First-principles data

Calculations on an As dangling bond (back-bonds to one As, one Ga and one In) near Al2O3 on In0.5Ga0.5As(001) with an As-terminated surface (1.4 Å into the In0.5Ga0.5As from interface 2, the lower As-terminated (001) face of In0.5Ga0.5As against Al2O3, total charge 0, reaction: As-H → H in one of that atom's back bonds) with RPBE (remark: one path at one site in one model; the bonds that change differ from those named; the reactants have a lower arrangement; not checked against measurements) yield an energy of the initial state relative to the neutral passivated site alone of 0.27 eV.